Simulation summary

monoclinic MgFeF<sub>5</sub> (P2<sub>1</sub>/c, #14) by r²SCAN+U shifted to the HSE06 gap => refractive index at 589 nm for light polarized along c 1.48, n(589 nm) for E ⊥ bc 1.51, n (E ∥ b, λ = 589 nm) 1.51
trigonal FrNd(SO<sub>4</sub>)<sub>2</sub> (P-3, #147) by r²SCAN shifted to the HSE06 gap => real part of the refractive index at 589 nm with the electric field perpendicular to c 1.57, refractive index at 589 nm for light polarized along c 1.58
monoclinic K<sub>2</sub>PmYO<sub>4</sub> (P2/m, #10) by r²SCAN shifted to the HSE06 gap => refractive index at 589 nm normal to the ab plane 1.79, n (E ∥ b, λ = 589 nm) 1.87, index of refraction along a at a wavelength of 589 nm 1.87
triclinic C<sub>9</sub>H<sub>9</sub>BrN<sub>2</sub>O<sub>4</sub> (P-1, #2) by r²SCAN+rVV10 shifted to the HSE06 gap => index of refraction at 589 nm along a principal axis tilted 38° from b 1.52, refractive index at 589 nm in a direction 35° from the a axis 1.78, refractive index at 48° from [001] at a wavelength of 589 nm 2.09
K2SbF6 (P42/mnm) by r²SCAN shifted to the HSE06 gap => real part of the refractive index at 589 nm with the electric field perpendicular to c 1.38, refractive index at 589 nm for light polarized along c 1.41
KTl2UBr8 (P2/m, monoclinic) by r²SCAN+rVV10 shifted to the HSE06 gap => refractive index at 589 nm in a direction 16° from the a axis 2.16, n (E ∥ b, λ = 589 nm) 2.23, refractive index at 19° from [001] at a wavelength of 589 nm 2.28
triclinic C<sub>10</sub>H<sub>16</sub>ClN<sub>3</sub>O<sub>3</sub> (P-1, #2) by r²SCAN+rVV10 shifted to the HSE06 gap => refractive index at 589 nm in a direction 23° from the a axis 1.58, refractive index at 16° from [001] at a wavelength of 589 nm 1.81, index of refraction at 589 nm along a principal axis tilted 37° from b 2.60
orthorhombic CaPdAs (Pnma, #62) by r²SCAN shifted to the HSE06 gap => index of refraction along a at a wavelength of 589 nm 4.59, n (E ∥ b, λ = 589 nm) 3.71, refractive index at 589 nm for light polarized along c 4.15